Simulation summary

Within PBE0-D3(BJ)//ωB97X-D3(BJ), electron-induced dipolar dissociation (DD) of an isolated In(O₂CH) molecule into In⁺ and [O₂CH]⁻ (remark: not checked against measurements) is found to have a thermochemical threshold Eth(0 K) of 6.79 eV. The reaction [C2H5O]* + MoO2Cl2 → Cl* + [C2H5O]MoO2Cl at a full inhibitor layer of ethanol (bound by EtOH + OH* → C2H5O* + H2O; 3.4 per nm²) on OH-terminated a-WO₃ (4.1 OH/nm²) as a model for tungsten native oxide (1.46 nm² surface unit cell) was studied in rev-vdW-DF2//r²SCAN+rVV10 (remark: not checked against measurements; from a constrained structure, not a true saddle; one patch of a glass that a learned potential made; the products lie above the transition state), where its saddle-point energy relative to the isolated reactants equals 1.30 eV. Within PBEsol ΔSCF on r²SCAN+rVV10 geometries, a Cl atom (bonded to Si, and to In of the surface) of intact adsorbed Si2Cl6 on a-InGaZnO₄ (6.9 OH/nm²) (adsorbate coverage of 0.86 per nm²) (remark: not checked against measurements; one small patch, and a learned potential made the glass; the surface is metastable, as it has a lower form; at best metastable, as a reacted form is lower; a bond of the surface opens) is found to have a Cl 2p3/2 binding energy shift relative to Cl bonded to Si in gas-phase Si₂Cl₆ of -1.88 eV. The reaction Si-C + H2 → Si-H + H-C of one molecule with one Si-C bond in Si₃₂C₁₆O₄₈H₃₂ supercell representing OSG (SiCOH) with one CH₂ bridge per three oxygen bridges (in the cleavage product of one 1.88 Å bond selected for a low-lying TS, attacked Si originally coordinated to 1 O and 3 C, departing C to 2 H and 2 Si at 107°, 108° and 117° relative to that bond) was studied in r²SCAN+rVV10 (remark: the glass is a bond-switching model), where its q_Bader(attacked Si) equals 2.89 e, its Bader charge on the leaving C atom equals -0.67 e, its Bader charge q of the attacking H from the incoming molecule equals -0.68 e and its Bader charge on the transferred H atom equals 0.00 e.